With r2SCAN+SOC, we obtain for the (100) surface of La3Cu2Zn7 (C2/m) (4.4 Å film) a density of states within about 0.2 eV of the Fermi level of 0.934 states/eV per atom.
With HISS, we obtain for the point defect Sr_{Ba} in Ba2CuIrO6 (I4/m, #87) (1 out of 6) (remark: not the ground state) a net spin moment of the cell of 12 μB and a largest spin moment on one atom of 1.538 μB.
With DFT-PBEsol, we obtain for Cl2H3Rb5 (C2/m, #12) a bulk modulus of 14 GPa.
With DFT (r2SCAN), we obtain for ordered MoP1.5As0.5 (Cm, #8) a volume of 15.3 Å³ per atom.
With DFT-PBEsol, we obtain for a (110)-oriented surface of Nb2Te (C2/m, #12) (t_film = 10.2 Å) a work function of 3.76 eV.
Calculations on the neutral point defect v_{In} (site 1 of 3) in In6Pt (P4/mmm, #123) (28-atom host supercell) with HSE03 yield a density of states within about 0.4 eV of the Fermi level of 0.423 states/eV per atom.
With OFR2, we obtain for Se3Sn2Sr (P-3m1, #164) (remark: doubtful: it includes the strain energy of another functional's geometry) a formation energy of -0.97 eV per atom.
Calculations on a neutral Sc-on-In antisite in ScCo2In (P4/mmm) (32-atom cell) with DFT (r2SCAN) yield a mean outward shift of the defect site's first shell of neighbours of -0.003 Å and a largest shift of a host atom of 0.065 Å.
With DFT (r2SCAN), we obtain for Br2CsF12Rb (R-3m, #166) a formation energy of -1.62 eV per atom.
With PET-OMat-S (machine-learned potential), we obtain for the neutral point defect v_{Co} (next to 10 Co and 2 Ga) in Co7Ga (Fm-3m, #225) (supercell of 32 atoms, under gallium-rich conditions) a formation energy of 1.34 eV.
Calculations on the (100) surface of Co2Pt2Ni3 (C2/m) (4.0 Å film) with HSE12s yield a density of states within about 0.2 eV of the Fermi level of 0.258 states/eV per atom, a spin polarisation near the Fermi level of 4.97 % and a largest spin moment on one atom of 2.604 μB.
Calculations on CoGaMnTa (F-43m, #216) with MACE-MPA-0 (machine-learned potential) yield a shear modulus (Hill average) of 88.62 GPa, a Young's modulus (Hill average) of 232.4 GPa, an elastic constant C11 of 270.6 GPa, an elastic constant C12 of 172.6 GPa, an elastic constant C44 of 131.8 GPa and a Poisson's ratio (Hill average) of 0.311.
With HSE12s, we obtain for a (110)-oriented surface of Ga2Mg3Pd3 (Cmcm, #63) (t_film = 7.7 Å) a density of states within about 0.2 eV of the Fermi level of 0.340 states/eV per atom.
With DFT-PBEsol, we obtain for the point defect P_{N} in GaHf3N2 (P63/mmc, #194) (1 out of 16) a density of states within about 0.4 eV of the Fermi level of 0.381 states/eV per atom.
With vdW-DF-cx, we obtain for a (110)-oriented surface of Mg2Ni2Sc3 (Cmmm, #65) (t_film = 10.8 Å) (remark: doubtful: it includes the strain energy of another functional's geometry) a surface energy of 1.70 J/m².
Calculations on the point defect Sn_{Ru} in AlN2RuTi4 (P-6m2, #187) (1 out of 4) with PBEsol+DMFT yield a largest lasting moment of a d shell in the paramagnet of 0.099 μB and a largest instantaneous moment of a d shell of 1.557 μB.
Calculations on Se substituting for Cl in ZnN4H8Cl2 (C2/m) (1 in 6) with DFT (r2SCAN) yield a substitution energy of 3.10 eV.
With r2SCAN+D3(BJ), we obtain for a sheet of BiSbTe2Se an ionization potential of 5.50 eV.
Calculations on the point defect P_{Si} (site 1 of 3) in Fe4Si3Ti (P4/mmm, #123) (1 out of 12) with PET-OMat-S (machine-learned potential) yield a substitution energy of 0.75 eV.
With hybrid DFT (HSE06), we obtain for the point defect Se_{Te} (next to 3 Hg and 1 Zn) in ordered Hg0.5Zn0.5Te (Pmn21, #31) (1 out of 16) (remark: doubtful: it includes the strain energy of another functional's geometry) a substitution energy of -0.17 eV.
With DFT-PBEsol, we obtain for the point defect Mn_{Cu} in Co4CuNi (P-6, #174) (1 out of 6) a density of states within about 0.4 eV of the Fermi level of 1.057 states/eV per atom, a spin polarisation near the Fermi level of -56.74 % and a largest spin moment on one atom of 2.654 μB.
With DFT-PBEsol, we obtain for the point defect Pt_{Ag} in AgBa5 (P4/mmm, #123) (1 out of 4) a substitution energy of -0.92 eV.
With DFT-PBEsol, we obtain for a (11-20)-oriented surface of HgSTe4Zn4 (R3m, #160) (t_film = 8.5 Å) an ionization potential of 5.25 eV.
Calculations on the point defect Ni_{Al} in delafossite AgAlO2 (R-3m, #166) (14.3% Ni doping) with DFT (r2SCAN) yield a net spin moment of the cell of 1 μB and a largest spin moment on one atom of 1.056 μB.